Computed values

one added water molecule (whole or as two hydroxyls) in amorphous InGaZnO4 of low density (5.24 g/cm³), at a site beside a void where it rests at charge 0 as two hydroxyls, with O bonded to Zn at 1.99 Å, Zn at 2.04 Å, In at 2.25 Å, and O bonded to Zn at 2.02 Å, In at 2.18 Å; DD-PBE0 (remark: a learned potential made the glass; not checked against measurements, and a related check on crystals missed; one site in one model); energy difference ΔE (two hydroxyls minus intact molecule): -0.09 eV